Computed values

Si2H6(ads) → 2 SiH3(ads) on Mo(110) with 8.0 preadsorbed O atoms per nm², A = 1.12 nm² by optB88-vdW//rev-vdW-DF2 (remark: the same calculation in rev-vdW-DF2 missed its lab check on clean surfaces' barriers; the layer rearranges into a higher form than its reference, and a lower one may exist; an adsorbed state may be short-lived) -> activation barrier for the back reaction starting from separately adsorbed products 0.76 eV
the reaction RuO3* → RuO2* + O* on Ru(0001) precovered with 15.7 Si per nm², 1.02 nm² cell by optB88-vdW//rev-vdW-DF2 (remark: the same calculation in rev-vdW-DF2 missed its lab check on clean surfaces' barriers; the barrier may be far too high, as the path may not begin at the reactant's lowest pose; the layer is metastable; only an estimate, as no saddle converged) -> activation barrier for the back reaction starting from separately adsorbed products 1.46 eV, ETS − E(gas-phase reactant) -5.63 eV, transition-state energy relative to that on the clean surface, both referenced to the gas phase -1.09 eV